Calculated properties

the reaction Ni(iPr-amd)2* → Ni(CH3CH(CH2)NC(CH3)NCH(CH3)CH3)(iPr-amd)* + H* on Ni/Si-terminated NiSi(010) (axes b < a < c), iPr-amd: N,N'-diisopropylacetamidinate | r2SCAN+rVV10//rev-vdW-DF2 (remark: the same calculation in rev-vdW-DF2 missed its lab check; the surface itself rearranges) | forward barrier Ea,fwd, referenced to the adsorbed reactant 1.25 eV | Ea,app (from the gas-phase reactant) -2.85 eV
surface reaction SiH₂Cl₂* → SiHCl₂* + H* on silicon-terminated CoSi₂(111) precovered with 1.3 iPr-amd/nm², 1.49 nm² cell, iPr-amd: N,N'-diisopropylacetamidinate | r2SCAN+rVV10//rev-vdW-DF2 (remark: the same calculation in rev-vdW-DF2 missed its lab check on clean surfaces' barriers) | forward barrier Ea,fwd, referenced to the adsorbed reactant 0.71 eV | activation energy of the reverse reaction from the separately adsorbed products 2.22 eV | Ea,app (from the gas-phase reactant) 0.33 eV
Al(CH₃)ClF(ads) → AlClF(ads) + CH₃(ads) on Al-terminated ZrAl3-type ZrAl₃(110) | r2SCAN+rVV10//rev-vdW-DF2 (remark: the same calculation in rev-vdW-DF2 missed its lab check; the top lies below the separated reactants or products) | forward barrier Ea,fwd, referenced to the adsorbed reactant 0.35 eV | Ea,app (from the gas-phase reactant) -1.83 eV
dissociation of adsorbed SiBr₂I₂ into adsorbed SiBr₂I and adsorbed I on the Si-terminated (021) surface of ZrSi₂ (c < a < b setting) | r2SCAN+rVV10//rev-vdW-DF2 (remark: the same calculation in rev-vdW-DF2 missed its lab check) | forward barrier Ea,fwd, referenced to the adsorbed reactant 0.04 eV | Ea,app (from the gas-phase reactant) -0.70 eV
*CH₃C(CH)OH → *CH₃C(CH)O + *H over Ir(100) | r2SCAN+rVV10//rev-vdW-DF2 (remark: the same calculation in rev-vdW-DF2 missed its lab check) | forward barrier Ea,fwd, referenced to the adsorbed reactant 0.47 eV
reaction Rh(acac)(cod)* → Rh(CH3C(O)CHC(CH2)O)(cod)* + H* on Rh(211) precovered with 4.5 Si per nm², 1.78 nm² cell, acac: acetylacetonate, cod: 1,5-cyclooctadiene | r2SCAN+rVV10//rev-vdW-DF2 (remark: the same calculation in rev-vdW-DF2 missed its lab check on clean surfaces' barriers; the slab's lower magnetic state isn't used) | forward barrier Ea,fwd, referenced to the adsorbed reactant 0.74 eV | Ea,app (from the gas-phase reactant) -3.28 eV
reaction Cu(CH3)* → Cu* + CH3* on Al/Cu-terminated η2-CuAl(001) (axes b < c < a) | rev-vdW-DF2 (remark: this method missed its lab check) | forward barrier Ea,fwd, referenced to the adsorbed reactant 0.64 eV
the reaction NiCl* → Ni* + Cl* on Al-terminated NiAl(100) | rev-vdW-DF2 (remark: this method missed its lab check) | forward barrier Ea,fwd, referenced to the adsorbed reactant 0.32 eV
reaction Al(CH3CH(CH2)CH3)(EtCp)* → Al(EtCp)* + CH3CH(CH2)CH3* on Al-terminated RuAl(100) | optB88-vdW//rev-vdW-DF2 (remark: the same calculation in rev-vdW-DF2 missed its lab check) | forward barrier Ea,fwd, referenced to the adsorbed reactant 0.80 eV
the reaction Al(iPr-amd)* → Al* + iPr-amd* on Al/Cu-terminated θ-CuAl2(101), iPr-amd: N,N'-diisopropylacetamidinate | RPBE//rev-vdW-DF2 (remark: the saddle has no imaginary mode on a rigid slab; the surface itself rearranges) | forward barrier Ea,fwd, referenced to the adsorbed reactant 0.82 eV
reaction TiCpCl3* → TiCpCl2* + Cl* on Si-terminated C54-TiSi2(111) precovered with 5.1 I per nm², supercell area of 1.36 nm² | rev-vdW-DF2 (remark: this method missed its lab check on clean surfaces' barriers) | forward barrier Ea,fwd, referenced to the adsorbed reactant 0.57 eV
Cl transfer to the surface (SiH₂Cl₂* → SiH₂Cl* + Cl*) on the Si-terminated TaSi₂(10-12) slab with a preadsorbed Ta layer of 17.7 atoms nm⁻², supercell area of 1.53 nm² | rev-vdW-DF2 (remark: this method missed its lab check on clean surfaces' barriers; the surface itself rearranges; an adsorbed state may be short-lived; it may split as it lands; the layer has a lower arrangement that the search missed; further bonds break past the saddle) | forward barrier Ea,fwd, referenced to the adsorbed reactant 0.02 eV
the reaction SiH3CH3* → CH3* + SiH3* on Si-terminated tetragonal MoSi2(112) precovered with 16.9 Si per nm², 1.24 nm² cell | r2SCAN+rVV10//rev-vdW-DF2 (remark: the same calculation in rev-vdW-DF2 missed its lab check on clean surfaces' barriers; the surface itself rearranges; the layer rearranges into a lower form than its reference; the layer has a lower arrangement that the search missed; counts from the reactant's rearranged layer; the top may be too high, as its layer is in a higher form than the reactant's) | forward barrier Ea,fwd, referenced to the adsorbed reactant 1.46 eV
reaction Ta((CH3)3CN)(HN(CH3)2)(N(CH3)2)2(NH2)* → Ta((CH3)3CN)(N(CH3)2)2(NH2)* + HN(CH3)2* on N-terminated ε-TaN(10-11) | RPBE//rev-vdW-DF2 (remark: the barrier may be too low, as DFT didn't follow the whole path; the top lies below the separated reactants or products) | forward barrier Ea,fwd, referenced to the adsorbed reactant -0.10 eV
reaction Co(acac)2* → Co(CH3C(O)CHC(CH2)O)(acac)* + H* on Co/Si-terminated CoSi(100) precovered with 6.4 Cl per nm², 1.56 nm² cell, acac: acetylacetonate | rev-vdW-DF2 (remark: this method missed its lab check on clean surfaces' barriers) | forward barrier Ea,fwd, referenced to the adsorbed reactant 1.53 eV
reaction Al(CH3)2(Cp)* → Al(CH3)(Cp)* + CH3* on Al-terminated Ni2Al3(10-11) | optB88-vdW//rev-vdW-DF2 (remark: the same calculation in rev-vdW-DF2 missed its lab check; an adsorbate's ring lies on the surface, and has nearly left its metal) | forward barrier Ea,fwd, referenced to the adsorbed reactant 0.51 eV
dissociation of adsorbed Hf(NH₃)F₄ into adsorbed Hf(NH₃)F₃ and F on the Hf/N-terminated HfN(100) surface | r2SCAN+rVV10//rev-vdW-DF2 (remark: the same calculation in rev-vdW-DF2 missed its lab check) | forward barrier Ea,fwd, referenced to the adsorbed reactant 1.24 eV
the reaction HI* → H* + I* on Ru(0001) precovered with 0.6 cymene per nm², 1.59 nm² cell, cymene: p-cymene | RPBE//rev-vdW-DF2 (remark: an adsorbed state may be short-lived; the path may rise further; only an estimate, as no saddle converged) | forward barrier Ea,fwd, referenced to the adsorbed reactant 0.12 eV
splitting of Zn(C₂H₅)₂* into Zn(C₂H₅)* and C₂H₅* on the (110) face of molybdenum with preadsorbed iodine at 5.3 × 10¹⁴ cm⁻², supercell area of 1.12 nm² | rev-vdW-DF2 (remark: this method missed its lab check on clean surfaces' barriers) | forward barrier Ea,fwd, referenced to the adsorbed reactant 0.10 eV | Ea,app (from the gas-phase reactant) -0.79 eV | ΔETS relative to the clean surface (gas-phase reference for both) 0.86 eV
reaction Sc(N(CH3)2)* → Sc* + N(CH3)2* on Sc/Si-terminated ScSi(010) (axes c < a < b) | RPBE//rev-vdW-DF2 (remark: only an estimate, as no saddle converged) | forward barrier Ea,fwd, referenced to the adsorbed reactant 1.13 eV
Si₃H₈* → SiH₃SiHSiH₃* + H* over Si-terminated NiSi₂(111) in the presence of 7.8 CO per nm², supercell area of 1.15 nm² | r2SCAN+rVV10//rev-vdW-DF2 (remark: the same calculation in rev-vdW-DF2 missed its lab check on clean surfaces' barriers; the surface itself rearranges; the layer rearranges into a lower form than its reference; an adsorbed state may be short-lived; the layer has a lower arrangement that the search missed; counts from the reactant's rearranged layer; the top may be too high, as its layer is in a higher form than the reactant's; the layer is metastable) | forward barrier Ea,fwd, referenced to the adsorbed reactant 0.89 eV
NbI₅* → NbI₄* + I* over Si-terminated NbSi₂(10-12) in the presence of 3.3 N(CH₃)₂ per nm², supercell area of 1.53 nm² | r2SCAN+rVV10//rev-vdW-DF2 (remark: the same calculation in rev-vdW-DF2 missed its lab check on clean surfaces' barriers; the barrier may be too high, as the path starts above the reactants' lowest state; the saddle has no imaginary mode on a rigid slab; the surface itself rearranges; the layer rearranges into a higher form than its reference, and a lower one may exist; the search may have missed a lower arrangement of the layer) | forward barrier Ea,fwd, referenced to the adsorbed reactant 0.85 eV | Ea,app (from the gas-phase reactant) -2.04 eV | ΔETS relative to the clean surface (gas-phase reference for both) 1.53 eV
reaction SiH3N(CH3)2* → N(CH3)2* + SiH3* on Si-terminated IrSi(011) (axes b < a < c) precovered with 2.5 CH2CHCH2 per nm², supercell area of 1.57 nm² | optB88-vdW//rev-vdW-DF2 (remark: the same calculation in rev-vdW-DF2 missed its lab check on clean surfaces' barriers; the layer rearranges into a higher form than its reference, and a lower one may exist; it may split as it lands; the path may rise further; only an estimate, as no saddle converged) | forward barrier Ea,fwd, referenced to the adsorbed reactant 0.29 eV
the reaction TaCl* → Ta* + Cl* on Al-terminated Al3Ta(110) precovered with 2.9 I per nm², 1.4 nm² cell | rev-vdW-DF2 (remark: this method missed its lab check on clean surfaces' barriers; an adsorbed state may be short-lived) | forward barrier Ea,fwd, referenced to the adsorbed reactant 0.43 eV | activation energy of the reverse reaction from the separately adsorbed products 0.29 eV